{"compound": "Se1 Te1 W1", "system": "sheet", "method": "r²SCAN", "remark": "doubtful", "electron affinity [eV]": 3.3}
{"compound": "rock salt RbF (001) surface", "space_group": "No. 225", "system": "8.6 Å thick film", "method": "SCAN", "electron affinity [eV]": 0.4}
{"compound": "trigonal C6 Pb1 Si5 (101̄0) surface", "space_group": "No. 157", "system": "14.4 Å thick film", "method": "HSE06@PBE", "electron affinity [eV]": 4.0}
{"compound": "BiSbTe3", "system": "neutral Te vacancy (next to 1 Bi and 2 Sb) in a sheet, 20-atom cell", "method": "HSE06@PBE", "remark": "doubtful", "electron affinity [eV]": 4.3}
{"compound": "trigonal Ga2 S1 Se1", "space_group": "No. 156", "system": "sheet, 3-layer stack", "method": "LDA", "remark": "doubtful", "electron affinity [eV]": 3.8}
{"compound": "As1 Ga2 Sb1", "system": "(11-20) film, ≈8-Å-thick layer, film plane {110} in the underlying cubic frame, outermost As exchanged for P", "method": "r²SCAN", "electron affinity [eV]": 3.9}
{"compound": "4H-PbI2", "space_group": "P63mc", "system": "sheet, 2 layers", "method": "HSE06@PBE", "electron affinity [eV]": 3.6}
{"compound": "monoclinic Ge1 N4 Si2 (010) surface", "space_group": "No. 11", "system": "7.4 Å thick film", "method": "PBE0@PBE", "electron affinity [eV]": 3.9}
{"compound": "orthorhombic O5 Ta2 (010) surface", "space_group": "No. 65", "system": "6.5 Å thick film", "method": "PBEsol", "electron affinity [eV]": 3.7, "observed": "O5 Ta2 (phase not stated): electron affinity 3.3 eV"}
{"compound": "chalcopyrite LiInTe₂ (110) surface", "space_group": "No. 122", "system": "4.6 Å thick film", "method": "rev-vdW-DF2", "electron affinity [eV]": 4.1}
{"compound": "trigonal Pb2 S1 Se1 (112̄0) surface", "space_group": "No. 156", "system": "10.1 Å thick film", "method": "SCAN", "electron affinity [eV]": 2.9}
{"compound": "trigonal Al6 As5 P1 (101̄0) surface", "space_group": "No. 157", "system": "18.1 Å thick film", "method": "LDA", "electron affinity [eV]": 4.1}
{"compound": "rhombohedral Ge1 Si1 (0001) surface", "space_group": "No. 166", "system": "hydrogen-terminated film, 19.2 Å thick", "method": "HSE06@PBE", "electron affinity [eV]": 3.4}
{"compound": "tetragonal In1 N4 Sc2 Y1 (100) surface", "space_group": "No. 119", "system": "11.6 Å thick film", "method": "PBE", "electron affinity [eV]": 2.4}
{"compound": "trigonal B2 N1 P1 (112̄0) surface", "space_group": "No. 156", "system": "5.8 Å thick film", "method": "HSE06@PBE", "electron affinity [eV]": 4.1}
{"compound": "MgZnO2", "space_group": "P3m1", "system": "(11-20) surface, 9.8 Å film", "method": "HSE06@PBE", "electron affinity [eV]": 3.4}